Task: estimate the r²SCAN+rVV10 result for Se-doped 2H-WS2 (P63/mmc, 6.25% of S sites substituted, 2.3×10²¹ cm⁻³) (bulk layered crystal, periodic array of neutral dopants, at the undoped r2SCAN+rVV10 lattice, site symmetry 3m) (remark: not checked against measurements).
Answer: mean nearest-neighbor distance of Se 2.525 Å, displacement of Se from the lattice site 0.14 Å and mean nearest-neighbor distance of the replaced atom in the undoped host 2.409 Å

Task: estimate the r2SCAN meta-GGA result for diamond-cubic Si (Fd-3m) with 3.12% of its atoms replaced by Se (1.5×10²¹ cm⁻³) (periodic array of neutral dopants, at the undoped r2SCAN lattice, site symmetry -43m) (remark: not checked against measurements).
Answer: mean nearest-neighbor distance of Se 2.543 Å, displacement of Se from the lattice site 0.00 Å and mean nearest-neighbor distance of the replaced atom in the undoped host 2.357 Å